Calculated properties

formula & functional & remark & result \\
\hline
amorphous As49Ge21Te20S10 & r²SCAN+rVV10 & a learned potential made the glass & harmonic heat capacity (100 K) 0.208 J/(g K); harmonic heat capacity (150 K) 0.252 J/(g K); harmonic heat capacity (200 K) 0.274 J/(g K); harmonic heat capacity (250 K) 0.285 J/(g K); harmonic heat capacity (300 K) 0.292 J/(g K); harmonic heat capacity (400 K) 0.299 J/(g K) \\
a-In₂O₃-ZnO-SiO₂-SnO₂ (molar ratio 37:46.6:8.2:8.2) & r²SCAN+rVV10 & a learned potential made the glass & harmonic heat capacity (500 K) 0.468 J/(g K); harmonic heat capacity (600 K) 0.481 J/(g K) \\
amorphous Ga30S70 & r²SCAN+rVV10 & a learned potential made the glass & harmonic heat capacity (100 K) 0.295 J/(g K); harmonic heat capacity (150 K) 0.390 J/(g K); harmonic heat capacity (200 K) 0.450 J/(g K); harmonic heat capacity (250 K) 0.486 J/(g K); harmonic heat capacity (300 K) 0.510 J/(g K); harmonic heat capacity (400 K) 0.536 J/(g K) \\
a-ZnO-Ga₂O₃-HfO₂ (molar ratio 65.4:23.5:11.1) & r²SCAN+rVV10 & a learned potential made the glass & harmonic heat capacity (500 K) 0.524 J/(g K); harmonic heat capacity (600 K) 0.539 J/(g K) \\
amorphous SiO₂-doped TiO₂ (9 mol% SiO₂) & r²SCAN+rVV10 & a learned potential made the glass & harmonic heat capacity (100 K) 0.239 J/(g K); harmonic heat capacity (150 K) 0.392 J/(g K); harmonic heat capacity (200 K) 0.516 J/(g K); harmonic heat capacity (250 K) 0.611 J/(g K); harmonic heat capacity (300 K) 0.682 J/(g K); harmonic heat capacity (400 K) 0.776 J/(g K) \\
amorphous As15Ge6S79 & r²SCAN+rVV10 & a learned potential made the glass & harmonic heat capacity (500 K) 0.582 J/(g K); harmonic heat capacity (600 K) 0.590 J/(g K) \\
a-Ta₂O₅-La₂O₃ (molar ratio 62:38) & r²SCAN+rVV10 & a learned potential made the glass & harmonic heat capacity (500 K) 0.350 J/(g K); harmonic heat capacity (600 K) 0.361 J/(g K) \\
a-Ga₂O₃-ZnO-SnO₂-Al₂O₃ (molar ratio 24.7:38.7:28:8.7) & r²SCAN+rVV10 & a learned potential made the glass & harmonic heat capacity (100 K) 0.199 J/(g K); harmonic heat capacity (150 K) 0.295 J/(g K); harmonic heat capacity (200 K) 0.372 J/(g K); harmonic heat capacity (250 K) 0.430 J/(g K); harmonic heat capacity (300 K) 0.473 J/(g K); harmonic heat capacity (400 K) 0.530 J/(g K) \\
a-Al₀.₄₉Si₀.₃₃B₀.₁₈O₀.₈₅N₀.₅₄ & r²SCAN+rVV10 & a learned potential made the glass & harmonic heat capacity (500 K) 1.03 J/(g K); harmonic heat capacity (600 K) 1.10 J/(g K) \\
Fe₆₆Co₂₃P₁₁ amorphous alloy & r2SCAN & a learned potential made the glass; some cells are partly ordered & harmonic heat capacity (500 K) 0.448 J/(g K); harmonic heat capacity (600 K) 0.452 J/(g K) \\
a-SiO₂-K₂O-B₂O₃ (molar ratio 70.1:19.5:10.4) & r²SCAN+rVV10 & a learned potential made the glass & harmonic heat capacity (100 K) 0.337 J/(g K); harmonic heat capacity (150 K) 0.472 J/(g K); harmonic heat capacity (200 K) 0.582 J/(g K); harmonic heat capacity (250 K) 0.673 J/(g K); harmonic heat capacity (300 K) 0.750 J/(g K); harmonic heat capacity (400 K) 0.867 J/(g K) \\
amorphous Co58P25B12Fe5 & r2SCAN & a learned potential made the glass & harmonic heat capacity (500 K) 0.510 J/(g K); harmonic heat capacity (600 K) 0.520 J/(g K) \\
amorphous Sn52Ga28In20 oxide & r²SCAN+rVV10 & a learned potential made the glass & harmonic heat capacity (100 K) 0.164 J/(g K); harmonic heat capacity (150 K) 0.246 J/(g K); harmonic heat capacity (200 K) 0.310 J/(g K); harmonic heat capacity (250 K) 0.358 J/(g K); harmonic heat capacity (300 K) 0.393 J/(g K); harmonic heat capacity (400 K) 0.439 J/(g K) \\
a-TiO₂-Nb₂O₅-Ta₂O₅ (molar ratio 67.5:23.2:9.3) & r²SCAN+rVV10 & a learned potential made the glass & harmonic heat capacity (100 K) 0.195 J/(g K); harmonic heat capacity (150 K) 0.303 J/(g K); harmonic heat capacity (200 K) 0.389 J/(g K); harmonic heat capacity (250 K) 0.454 J/(g K); harmonic heat capacity (300 K) 0.502 J/(g K); harmonic heat capacity (400 K) 0.565 J/(g K) \\
a-SiO₂-B₂O₃-GeO₂ (molar ratio 65.9:13.6:20.5) & r²SCAN+rVV10 & a learned potential made the glass; the cells have voids & harmonic heat capacity (100 K) 0.263 J/(g K); harmonic heat capacity (150 K) 0.397 J/(g K); harmonic heat capacity (200 K) 0.510 J/(g K); harmonic heat capacity (250 K) 0.605 J/(g K); harmonic heat capacity (300 K) 0.686 J/(g K); harmonic heat capacity (400 K) 0.812 J/(g K) \\
a-Se₉₁Ge₉ & r²SCAN+rVV10 & a learned potential made the glass & harmonic heat capacity (100 K) 0.226 J/(g K); harmonic heat capacity (150 K) 0.266 J/(g K); harmonic heat capacity (200 K) 0.286 J/(g K); harmonic heat capacity (250 K) 0.296 J/(g K); harmonic heat capacity (300 K) 0.303 J/(g K); harmonic heat capacity (400 K) 0.309 J/(g K) \\